DFT results

a-SiO2 with free OH at 1.4 per nm², ligand transfer O* + PCl3 → O-PCl2* + Cl*, which hands Cl to a top Si atom (originally bonded to 4 O), 1.45 nm² cell by transition-state theory on ωB97M-V//r2SCAN+rVV10 with a CCSD(T) cluster correction (remark: not checked against measurements; one patch of a glass that a learned potential made; the site is in a strained three-membered ring; the surface is metastable, as it has a lower form) → log10 of the rate per empty site in s⁻¹ for gas-phase reactant at 1 Torr crossing the barrier at 150 °C -14.4, log10 of the rate per empty site in s⁻¹ for gas-phase reactant at 1 Torr crossing the barrier at 250 °C -11.5, log10 of the rate per empty site in s⁻¹ for gas-phase reactant at 1 Torr crossing the barrier at 350 °C -9.6, log10 of the first-order rate constant in s⁻¹ for reaction of the adsorbed reactant at 150 °C -8.6, log10 of the first-order rate constant in s⁻¹ for reaction of the adsorbed reactant at 250 °C -4.7, log10 of the first-order rate constant in s⁻¹ for reaction of the adsorbed reactant at 350 °C -2.1
Si(001)-(2×1) with all other surface sites capped by H, reaction SiH2Cl2(g) → SiHCl2* + H* (dissociative adsorption; SiHCl2 goes to the Ge atom and H to the Si atom) at the two atoms of one dimer (bare Si and bare Ge), 2.36 nm² cell by transition-state theory on HSE06-D3(BJ)//r2SCAN+rVV10 (remark: r2SCAN+rVV10 missed its lab check on barriers) → base-10 logarithm of the per-site rate (s⁻¹, per free site) of barrier crossing from the gas at 1 Torr and 400 °C 3.1, base-10 logarithm of the per-site rate (s⁻¹, per free site) of barrier crossing from the gas at 1 Torr and 600 °C 2.7, base-10 logarithm of the per-site rate (s⁻¹, per free site) of barrier crossing from the gas at 1 Torr and 800 °C 2.5, base-10 logarithm of the per-site rate (s⁻¹, per free site) of barrier crossing from the gas at 1 Torr and 1000 °C 2.4, log₁₀ of the first-order rate constant for reaction from the adsorbed state, in s⁻¹, at 400 °C 10.7, log₁₀ of the first-order rate constant for reaction from the adsorbed state, in s⁻¹, at 600 °C 11.0
Si(111) surface with each topmost Si atom bonded to one H atom, etch step (*Si)SiHF2 + HCl(g) → *SiH + SiHClF2(g) (HCl breaking the last Si-Si back bond), 1.15 nm² cell by transition-state theory on rev-vdW-DF2//r2SCAN+rVV10 (remark: r2SCAN+rVV10 missed its lab check on barriers) → log10 reaction rate (s⁻¹ per free site, from gas, 1 Torr, 25 °C) -16.4, log10 reaction rate (s⁻¹ per free site, from gas, 1 Torr, 250 °C) -8.4, log10 reaction rate (s⁻¹ per free site, from gas, 1 Torr, 600 °C) -4.1, base-10 logarithm of the first-order rate constant in s⁻¹ for reaction of the adsorbed reactant at 25 °C -10.0, base-10 logarithm of the first-order rate constant in s⁻¹ for reaction of the adsorbed reactant at 250 °C -1.0
β-Si3N4(10-10) with 4.5 NH2 and 4.5 NH per nm², etch step (*N)3Si(NH2) + HF(g) → (*N)2SiF(NH2) + *NH (HF breaking the Si-N back bond, with a neighbouring group of the surface as the proton's relay), 1.32 nm² cell by transition-state theory on HSE06-D3(BJ)//r2SCAN+rVV10 with a ωB97M-V cluster correction (remark: r2SCAN+rVV10 missed its lab check on barriers) → log10 reaction rate (s⁻¹ per free site, from gas, 1 Torr, 250 °C) -9.4, log10 reaction rate (s⁻¹ per free site, from gas, 1 Torr, 600 °C) -4.6, base-10 logarithm of the first-order rate constant in s⁻¹ for reaction of the adsorbed reactant at 25 °C -21.3, base-10 logarithm of the first-order rate constant in s⁻¹ for reaction of the adsorbed reactant at 250 °C -6.7, base-10 logarithm of the first-order rate constant in s⁻¹ for reaction of the adsorbed reactant at 600 °C 1.1
H-passivated 4H-SiC(0001), reaction CH4(g) + H* → CH3* + H2(g) (exchange with a surface group; the two bonds swap partners) at a surface Si atom, 0.98 nm² cell by transition-state theory on ωB97M-V//r2SCAN+rVV10 with a CCSD(T) cluster correction (remark: not checked against measurements) → base-10 logarithm of the per-site rate (s⁻¹, per free site) of barrier crossing from the gas at 1 Torr and 1100 °C -9.7, base-10 logarithm of the per-site rate (s⁻¹, per free site) of barrier crossing from the gas at 1 Torr and 1350 °C -7.6, base-10 logarithm of the per-site rate (s⁻¹, per free site) of barrier crossing from the gas at 1 Torr and 1600 °C -6.0
Ge(111), with one H on each top Ge atom, etch step (*Ge)3GeH + HF(g) → (*Ge)3GeF + H2(g) (HF replacing H), 1.25 nm² cell by transition-state theory on HSE06-D3(BJ)//r2SCAN+rVV10 (remark: r2SCAN+rVV10 missed its lab check on barriers) → log10 reaction rate (s⁻¹ per free site, from gas, 1 Torr, 25 °C) -19.4, log10 reaction rate (s⁻¹ per free site, from gas, 1 Torr, 250 °C) -9.5, log10 reaction rate (s⁻¹ per free site, from gas, 1 Torr, 600 °C) -4.1, base-10 logarithm of the first-order rate constant in s⁻¹ for reaction of the adsorbed reactant at 25 °C -12.6